Calculated properties

C18H16MnN5O4 (space group P-1) by r2SCAN+rVV10 -> slope of Eg versus pressure -66.3 meV/GPa, calculated volume deformation potential of the band gap aV 1.04 eV, logarithmic derivative of the magnetic moment with respect to volume 0.02, bulk modulus under hydrostatic loading 15.7 GPa
C16H14N4 (space group #2) by r2SCAN+rVV10 -> hole mass along an axis tilted 13° from [101] 3.0 m_e, hole effective mass mh* at 9° from the b* axis 19 m_e, hole band mass in a direction inclined at 21° to [100] 48 m_e
SnBrCl (space group #62) by r2SCAN+rVV10 -> cell volume per atom 28 Å³/atom
NdNi9In2 (space group #127) by r2SCAN meta-GGA -> nearest-neighbour Ni–Ni distance 2.36 Å, minimum Ni–In interatomic distance 2.63 Å, minimum Nd–Ni interatomic distance 3.03 Å
Sc5SbTe4 (space group #71) by r2SCAN+rVV10 -> ⟨q_Bader⟩(Sc) 1.53 e, ⟨q_Bader⟩(Sb) -1.74 e, ⟨q_Bader⟩(Te) -1.47 e
BaGaBi (space group #186) by r2SCAN+rVV10 -> ⟨q_Bader⟩(Ba) 1.22 e, ⟨q_Bader⟩(Ga) -0.30 e, ⟨q_Bader⟩(Bi) -0.92 e
NpBeP (space group #194) by r2SCAN meta-GGA -> absolute local spin moment on Np including SOC 3.41 μB
Ba2Rh2In (space group #71) by r2SCAN meta-GGA -> unscreened plasma energy of the conduction electrons 3.52 eV, lowest principal unscreened plasma frequency 2.38 eV, lowest plasmon energy 9.63 eV, solar absorptivity of the opaque material 47 %, T_lum (film thickness 10 nm) 29 %, hyperbolic bandwidth 0.00 eV
NiCu (space group #227) by r2SCAN meta-GGA -> net spin moment 0.2 Bohr magnetons per atom
Y6Ni2S (space group #14) by r2SCAN meta-GGA -> DOS at the Fermi level 0.86 per eV per atom
K2ZnI2Br2 (space group Ama2) by r2SCAN+rVV10 -> minimum Zn–Br interatomic distance 2.42 Å, minimum Zn–I interatomic distance 2.61 Å, minimum K–Br interatomic distance 3.19 Å
N2SeS2O2 (space group #15) by r2SCAN with spin–orbit coupling -> spin splitting of the valence band 0.00 meV, linear-in-k valence-band spin-splitting parameter 0.00 eV Å, CB spin splitting 0.00 meV, spin-splitting parameter α of the conduction band 0.00 eV Å